First-principles data

As substituting for Si (site 1 of 5) in Ge3Si5 (Pm) (1 in 20) was studied in r²SCAN, where its substitution energy equals 0.64 eV.